Simulation summary

- Pb2BiTaO6 (R-3), +1% uniaxial strain along [11-20]: GGA-PBE average transverse strain -0.352 %
- 1T-HfSe<sub>2</sub> (#164), [11-20] axis strained uniaxially by +0.8%: PBE+D3(BJ) average transverse strain -0.143 %
- trigonal Te, [11-20] axis strained uniaxially by -0.8%: PBE+D3(BJ) average transverse strain 0.221 %
- α-LiGaO<sub>2</sub>, [0001] axis strained uniaxially by -0.5%: GGA-PBEsol average transverse strain 0.054 %
- tetragonal Ba<sub>2</sub>ZrTiO<sub>6</sub> (#123), [110] axis strained uniaxially by +1.5%: r²SCAN average transverse strain -0.345 %
- beta-Ge<sub>3</sub>N<sub>4</sub>, [0001] axis strained uniaxially by +0.8%: GGA-PBE average transverse strain -0.158 %
- Nb3VSe6 (P6322), +1.5% uniaxial strain along [1-100]: GGA-PBEsol average transverse strain -0.351 %
- trigonal MnZnO<sub>2</sub> (#156), [1-100] axis strained uniaxially by -0.8%: GGA-PBEsol (remark: not the ground state) average transverse strain 0.317 %
- trigonal WMoS<sub>3</sub>Se (#156), [0001] axis strained uniaxially by -1.5%: PBE+D3(BJ) average transverse strain 0.072 %
- tetragonal Ba<sub>3</sub>Sn<sub>2</sub> (#96), [001] axis strained uniaxially by +0.5%: r²SCAN average transverse strain -0.134 %
- hexagonal Mn<sub>2</sub>SSe (#187), [1-100] axis strained uniaxially by +2%: GGA-PBEsol average transverse strain -0.199 %
- Co3Al (P-3m1), -3% uniaxial strain along [11-20]: GGA-PBE average transverse strain 0.792 %